According to one-shot HSE06 on r2SCAN+rVV10 orbitals and geometries, a free-standing HfO2 slab (parent phase: polar orthorhombic Pca21, orientation: (110), cation layers: 16) (polar axis along c, clean surfaces) (remark: not checked against measurements) has a γ_surf (mean of both faces) of 1.67 J m⁻², an energy difference E − E_m (m: bulk monoclinic P21/c phase) of 310.2 meV per cation and an E_rel of the parent crystal (reference: bulk monoclinic P21/c) of 71.9 meV per cation.